DFT results

LaPt2PdSi2 (space group C2/m, No. 12), Ir_Pt, 1/8 substitution
functional: HISS
DOS within ~0.4 eV of E_F: 0.249 states/eV per atom

SrMg11Pt (space group C2/m, No. 12), Ba_Sr, 1/4 substitution
functional: HSE06
DOS within ~0.4 eV of E_F: 0.432 states/eV per atom

B5N4P (space group Imm2, No. 44), Li_i^{0}, 70-atom supercell
functional: PBEsol
remark: doubtful: the cell isn't fully relaxed
DOS within ~0.4 eV of E_F: 0.038 states/eV per atom

Mo3Al8 (space group C2/m, No. 12), Ti_Mo (12-fold site), 1/9 substitution
functional: HSE06
remark: doubtful: the cell isn't fully relaxed
DOS within ~0.4 eV of E_F: 0.252 states/eV per atom